{"compound": "ordered Sn0.25Ge0.75C2", "space_group": "P3m1", "method": "GFN1-xTB (tight binding)", "remark": "without LO-TO splitting", "highest-frequency Γ mode without LO–TO splitting [cm⁻¹]": 1167}
{"compound": "AgHg2AlSe3S", "space_group": "Cm", "method": "DFT (PBEsol)", "min. optical phonon freq. at Γ (imag. as negative) [cm⁻¹]": 22.41}
{"compound": "ZrPdP", "space_group": "P-62m", "method": "HSE06 hybrid DFT", "calculated E_gap [eV]": 0.00}
{"compound": "HgSc2SeTe3", "space_group": "P1", "method": "optPBE-vdW", "calculated E_gap [eV]": 0.97}
{"compound": "TiZr2MoN4", "space_group": "P3m1", "method": "DFT (PBEsol)", "remark": "without LO-TO splitting", "highest-frequency Γ mode without LO–TO splitting [cm⁻¹]": 567}
{"compound": "MnZn3Te4", "space_group": "P-42m", "system": "ε_biax = +1.6% in the (110) plane", "method": "r2SCAN meta-GGA", "magnetization M [μ_B/atom]": 0.00}
{"compound": "Sr2AuSb", "space_group": "Fm-3m", "method": "DFT (PBEsol)", "min. optical phonon freq. at Γ (imag. as negative) [cm⁻¹]": 44.44, "lattice thermal conductivity at room temperature, averaged over x, y and z [W/(m K)]": 0.806, "mean phonon thermal conductivity κph at room temperature, excluding phonon-isotope scattering [W/(m K)]": 0.807}
{"compound": "Mn3Pt", "space_group": "Pm-3m", "method": "optB86b-vdW", "average volume per atom [A^3/atom]": 11.8}
{"compound": "ordered Hf0.5Ti0.5Ga", "space_group": "P4/mmm", "method": "r2SCAN meta-GGA", "formation energy [eV atom⁻¹]": -0.48}
{"compound": "TaAs2", "space_group": "P6_422", "method": "r2SCAN meta-GGA", "average volume per atom [A^3/atom]": 16.7}
{"compound": "Ti4Pt4Sn3Si", "space_group": "Amm2", "method": "PET-OMAD-S (machine-learned potential)", "remark": "without LO-TO splitting", "highest-frequency Γ mode without LO–TO splitting [cm⁻¹]": 320}
{"compound": "TaC", "space_group": "Cmcm", "method": "r2SCAN meta-GGA", "calculated E_gap [eV]": 0.00}
{"compound": "ZnAl2O4 spinel", "space_group": "Fd-3m", "system": "ε_biax = -3% in the (110) plane", "method": "DFT-LDA", "calculated E_gap [eV]": 4.08}
{"compound": "ZrTa3Si2", "space_group": "Fmm2", "method": "PET-OMat-S (machine-learned potential)", "average volume per atom [A^3/atom]": 16.9}
{"compound": "LiAuTe2", "space_group": "P3m1", "method": "DFT-LDA", "formation energy [eV atom⁻¹]": -0.16}
{"compound": "Mo2IrNi", "space_group": "Pmmm", "method": "DFT (PBEsol)", "bulk elastic modulus [GPa]": 300}
{"compound": "Cd2TiO4", "space_group": "C2/m", "method": "HSE06 hybrid DFT", "calculated minimum direct band gap [eV]": 3.493}
{"compound": "ZrHfZn", "space_group": "I4mm", "method": "PET-MAD-S 1.6 (machine-learned potential)", "remark": "without LO-TO splitting", "highest-frequency Γ mode without LO–TO splitting [cm⁻¹]": 182}
{"compound": "CdAl4P4Se", "space_group": "R3m", "method": "r²SCAN+D3(BJ)", "CBM effective mass [m₀]": 0.35}
{"compound": "V3CN2", "space_group": "Ima2", "method": "SevenNet-0 (machine-learned potential)", "average volume per atom [A^3/atom]": 9.5}
{"compound": "ordered HgS0.4Se0.2Te0.4", "space_group": "I-4m2", "method": "r2SCAN meta-GGA", "remark": "without LO-TO splitting", "highest-frequency Γ mode without LO–TO splitting [cm⁻¹]": 228}
{"compound": "Sc2AlN3", "space_group": "P2_1/m", "method": "HSE06 hybrid DFT", "calculated E_gap [eV]": 1.49}
{"compound": "AuRhO2", "space_group": "P63/mmc", "method": "DFT (PBEsol)", "average volume per atom [A^3/atom]": 12.4}
{"compound": "ordered Ge0.125Si0.875C", "space_group": "R3m", "method": "HSE06 hybrid DFT", "remark": "doubtful: it includes the strain energy of another functional's geometry", "formation energy [eV atom⁻¹]": -0.22}